Simulation summary

formula	system	theory	remark	result
a-Al42.86O42.86N14.29	phosphorus substituting for aluminum	DFT-HSE06	this method failed its lab check in oxides; a learned potential made the glass	standard deviation over sites of the transition level above valence band (+2/+1) 0.83 eV; standard deviation over sites of the transition level above valence band (+1/0) 0.37 eV; standard deviation over sites of the transition level above valence band (+2/0) 0.56 eV
a-P13Se24S63 (at.%)	-	r²SCAN+rVV10	a learned potential made the glass	electronic dielectric constant 5.13; static dielectric constant 6.19